We ran r2SCAN+rVV10 on the band of the rock of NH2 bonded to Si (2 modes per cell) at the reacting site after the step N-H* + SiPh(OMe)3 → N-SiPh(OMe)2* + MeOH on β-Si3N4(0001) with NH2 and NH coverages of 6.0 and 6.0 nm⁻² (lateral cell size 1.5 nm²) (remark: such values missed their lab check in r2SCAN+rVV10; the product may have lower forms) and found that its harmonic wavenumber (intensity-weighted mean) is 917 cm-1 and its harmonic wavenumber with D in place of H is 718 cm-1.

When hexafluoroacetylacetone (enol) adsorbed on Si(100)-(2×1), with one F on each dimer atom (coverage 0.85 per nm², reacted: 1 of its O on 1 Si, 1 of its C on 1 Si, inserted into a surface bond, and in the adsorbate 1 O-H bond opened and 1 O-H bond formed, and in the surface 1 Si-Si bond opened) is calculated with ωB97M-V//r2SCAN+rVV10 (remark: not checked against measurements; other products may be lower), the reactive adsorption energy from the gas (negative if exothermic) is -1.82 eV.

We ran r2SCAN on HSE06 geometries on a substitutional Os impurity at the Ga site in monoclinic InGaZnO4 in P2/m (Ga and Zn ordered in rows, charge 0, spin 3/2, about Cs symmetry, nucleus: In with 6 O at 2.14 to 2.24 Å, 3.63 Å from the atom with the most spin, mean of 2 alike) and found that its quadrupole coupling eQVzz/h of ¹¹⁵In is 159 MHz and its net spin on the atom (in its Voronoi cell) is 0.003 electrons.

We ran PBE0-D3(BJ)//ωB97X-D3(BJ) on the gas-phase dissociation Si(OMe)3(Me-amd) → Si(OMe)2(Me-amd) + OCH3 (Me-amd: N,N'-dimethylacetamidinato) (remark: not checked against measurements) and found that its bond dissociation energy at 0 K is 4.41 eV.

We ran r2SCAN ΔSCF on a substitutional Sr impurity at the Hf site neighboring the F interstitial in monoclinic HfO2 in P21/c (charge -3, atom: O with 3 Hf at 1.97 to 2.85 Å, 1 O at 2.39 Å, 1 F at 2.41 Å and 1 Sr at 2.41 Å, 2.4 Å from the defect) (remark: such values missed their lab check) and found that its core-level O 1s binding-energy shift (relative to the same site in the perfect crystal) is -1.50 eV, its core-level O 1s binding-energy shift (relative to the mean over O's sites in the perfect crystal) is -1.74 eV, its initial-state part of the O 1s shift (relative to the same site in the perfect crystal) is -1.45 eV and its final-state (screening) part of the O 1s shift (relative to the same site in the perfect crystal) is -0.05 eV.

We ran HSE06 on r2SCAN geometries on a Ga atom (bonded to 4 O; 2.73 Å from the defect) at interstitial H (charge -1; as H on metal; nearest metals In at 1.9 Å, In at 2.0 Å, Ga at 2.7 Å, In at 3.1 Å and Zn at 3.2 Å) in amorphous phase of In-Ga-Zn-O with 2:3:1 cation stoichiometry (remark: such values missed their lab check; a learned potential made the glass; usually not the lowest form at this charge; includes a lasting rearrangement of the glass) and found that its quadrupole coupling C_Q of ⁷¹Ga is 15.9 MHz.

We ran r2SCAN on HSE06 geometries on Ni on Al's site in alpha-Al2O3 in R-3c (charge -2, spin 1/2, about C1 symmetry, nucleus: Ni with 4 O at 1.97 to 2.24 Å, part of the defect and with the most spin) (remark: not checked against measurements) and found that its quadrupole coupling eQVzz/h of ⁶¹Ni is 99.2 MHz.

We ran harmonic transition-state theory on optB88-vdW//rev-vdW-DF2 on the reaction Ir(cod)(Cp)* → Ir(cyclo[CCHCHCHCH])(cod)* + H* on Ir(211) precovered with 7.7 NH per nm² (1.82 nm² cell, cod: 1,5-cyclooctadiene) (remark: the same calculation in rev-vdW-DF2 missed its lab check on clean surfaces' barriers; any barrier to entering the layer is left out; may be too fast, as any rise to the separated fragments isn't counted) and found that its log10 of the reaction probability per collision from the gas (300 °C, if the layer doesn't block it) is -3.2.

We ran harmonic transition-state theory on optB88-vdW//rev-vdW-DF2 on the reaction CH3OH* + Cl* → CH3O* + HCl* on Mo(110) precovered with 5.3 Cl per nm² (1.12 nm² cell) (remark: the same calculation in rev-vdW-DF2 missed its lab check on clean surfaces' barriers; an adsorbed state may be short-lived; the layer rearranges into a higher form than its reference, and a lower one may exist) and found that its log10 of the backward rate constant in s⁻¹ (300 °C, per site at unit coverages) is 12.2.

We ran DD-RSH-CAM on a substitutional Si impurity at the Se site in cubic ordered Mg0.125Zn0.875Se in F-43m (ordered alloy, 16e Wyckoff site, 4-fold Zn coordination, average bond length 2.47 Å) and found that its transition level above valence band (+4/+2) is 0.73 eV, its transition level below conduction band (+4/+2) is 2.47 eV, its transition level above valence band (+2/0) is 1.11 eV, its transition level below conduction band (+2/0) is 2.09 eV, its transition level above valence band (0/-1) is 1.65 eV and its transition level below conduction band (0/-1) is 1.55 eV.

We ran r2SCAN+rVV10 on the reaction O-H* + AlMe3 → O-AlMe2* + CH4 (first ligand exchange) on dried amorphous SiO2, with strained, exposed Si and 1.4 free OH per nm² (1.45 nm² slab cell) (remark: one patch of a glass that a learned potential made) and found that its Bader charge of the reacting O atom at the transition state is -1.57 e, its Bader charge of the reacting H atom at the transition state is 0.54 e, its Bader charge of the reacting Al atom at the transition state is 2.42 e and its Bader charge of the reacting C atom at the transition state is -0.67 e.

When the reaction Rh(C2H4)2(acac)* → Rh(C2H4)2* + acac* on Rh(211) precovered with 11.2 B per nm² (1.78 nm² cell, acac: acetylacetonate) is calculated with harmonic transition-state theory on optB88-vdW//rev-vdW-DF2 (remark: the same calculation in rev-vdW-DF2 missed its lab check on clean surfaces' barriers; may be too fast, as any rise to the separated fragments isn't counted), the log10 of the forward rate constant in s⁻¹ (200 °C) is 8.9, the log10 of the forward rate constant in s⁻¹ (300 °C) is 9.6 and the log10 of the forward rate constant in s⁻¹ (400 °C) is 10.2.